Simulation summary

| Crystal | Space group | System | Method | Remark | Result |
|---|---|---|---|---|---|
| gaseous HfF4(AsH3) | - | name: (arsine)tetrafluorohafnium | B2GP-PLYP-D3(BJ)//ωB97X-D3(BJ) | not checked against measurements | vertical ionization energy 11.47 eV; adiabatic ionization energy (the cation is in loosely held pieces) 9.66 eV; adiabatic electron affinity 0.27 eV; anion vertical detachment energy 1.46 eV |
| InGaZnO4 in a low-density amorphous state at 5.53 g/cm³ | - | In atom (neighbours O at 2.05, 2.06, 2.11, 2.18 and 2.49 Å; nearest metal Ga at 3.01 Å; 4.38 Å from the defect) at an O vacancy (charge +1; the missing O was bonded to 2 In and 1 Ga; nearest metals In at 2.0 Å, In at 2.2 Å, Ga at 2.8 Å, Zn at 3.8 Å and Zn at 4.0 Å) | HSE06 on r2SCAN geometries | a learned potential made the glass; this form is never the stable one in HSE06 | net s spin on the atom (in its PAW sphere) 0.004 electrons; net p spin on the atom (in its PAW sphere) 0.000 electrons; net d spin on the atom (in its PAW sphere) 0.001 electrons |
| gas-phase electron-impact dissociative ionization HfH3 + e⁻ → H⁺ + HfH2 + 2e⁻ | - | - | PBE0-D3(BJ)//ωB97X-D3(BJ) | not checked against measurements | thermochemical threshold energy at 0 K 16.75 eV |
| the reaction (Cp)* → cyclo[CCHCHCHCH]* + H* on Ru(10-15) | - | - | rev-vdW-DF2 | not checked against measurements | reaction energy (each species adsorbed separately) -0.31 eV |
| CoSi2 | Fm-3m | unsupported 1.88-nm-thick nanosheet with (110) faces, made, 10 atomic layers | r2SCAN | this method missed its lab check on elements' work functions | work function 4.96 eV |
| a-SiCN:H with 39 at.% H (modeled as Si36N22C28H54) | - | one Kr atom, at one cell's bottleneck, centred 1.69 Å from the nearest atom of the undisturbed glass, closest contact Kr to H 2.72 Å | transition-state theory on r2SCAN+rVV10 | not checked against measurements; the glass is a bond-switching model; uncertain by an order of magnitude or more; a real film may be far more permeable | log10 of the permeability in mol/(m s Pa) (that cell's, dilute gas, 25 °C) -19.3; log10 of the permeability in mol/(m s Pa) (that cell's, dilute gas, 200 °C) -17.3; log10 of the permeability in mol/(m s Pa) (that cell's, dilute gas, 400 °C) -16.3 |
| the gas-phase ion-pair formation e⁻ + HfCl3(NiPr2) → HfCl2(NiPr2)⁺ (rearranged) + Cl⁻ + e⁻ | - | - | B2GP-PLYP-D3(BJ)//ωB97X-D3(BJ) | not checked against measurements | thermochemical threshold energy at 0 K 7.98 eV |
| reaction Mo(CH2CHCH2)Cp(CO)2* → Mo(cyclo[CCHCHCHCH])(CH2CHCH2)(CO)2* + H* on Mo(110) precovered with 4.6 H per nm² | - | 1.75 nm² cell | harmonic transition-state theory on optB88-vdW//rev-vdW-DF2 | the same calculation in rev-vdW-DF2 missed its lab check on clean surfaces' barriers; the barrier may be far too high, as the path may not begin at the reactant's lowest pose; may be too fast, as any rise to the separated fragments isn't counted | log10 of the reaction probability per collision from the gas (300 °C, if the layer doesn't block it) 0.0 |
| the gas-phase dissociative electron attachment e⁻ + Si(SiH3)F2 → Si(SiH3)F + F⁻ | - | - | PBE0-D3(BJ)//ωB97X-D3(BJ) | not checked against measurements | thermochemical threshold energy at 0 K 2.19 eV |
| O2 interstitial in amorphous Ga-Zn oxide with a cation ratio of Ga:Zn = 1:5 | - | at a site beside a void where it rests at charge 0 as a triplet O2 molecule, with O bonded to Zn at 2.44 Å, and O bonded to Zn at 2.40 Å | HSE06 (relaxed in HSE06) | a learned potential made the glass; not checked against measurements, and a related check on crystals missed; one site in one model | transition level below conduction band (0/-2) 1.00 eV |
| bare Ir(111) | - | C atom (bonded to O and 2 C, and to Ir of the surface; C-O 1.41 Å, C-C 1.44 to 1.50 Å, C-surface Ir 2.17 Å) of intact adsorbed acetylacetone (enol), coverage 0.98 per nm² | PBEsol ΔSCF on r2SCAN+rVV10 geometries | its lab check passed, but had no case like this | core-level C 1s binding energy (from the Fermi level, calibrated to one measured line) 285.89 eV |
| gaseous Mo(SiCl3)Cl3 | - | - | PW6B95-D3(BJ)//ωB97X-D3(BJ) | the singlet is spin-contaminated, so the true gap may be twice this | energy of the singlet relative to the triplet 32.5 kJ/mol |
| gaseous AuF2 | - | name: gold difluoride | PBE0-D3(BJ)//ωB97X-D3(BJ) | not checked against measurements; not a one-electron transition, so may not be a spectrum's first strong band | vertical ionization energy 12.05 eV |
| Rh(H) Σ11 (113)/[1-10] symmetric tilt grain boundary, fcc Rh host with H at the boundary | - | one solute atom per 0.84 nm² | PBEsol | only its sign in r2SCAN was checked against measurements | Rice-Wang change in the work of separation per solute atom (negative if embrittling) (solute at its most stable site on either fracture surface) -0.63 eV |
| a-In-Zn-O (cation ratio In:Zn = 1:2) | - | O atom (bonded to 3 In; to 3 In and 1 Zn without the defect; 3.13 Å from the defect) at interstitial H (charge +1; as a hydroxyl; nearest metals Zn at 2.4 Å, Zn at 2.6 Å, Zn at 2.6 Å, In at 2.7 Å and Zn at 2.8 Å) | HSE06 on r2SCAN geometries | such values missed their lab check; a learned potential made the glass | quadrupole coupling C_Q of ¹⁷O 3.94 MHz |
| the gas-phase reaction WCl3(OH)3 → WCl3(OH)2 + OH | - | - | r2SCAN-D4//PBE0-D3(BJ) | not checked against measurements | bond dissociation enthalpy at 298 K 315.3 kJ/mol |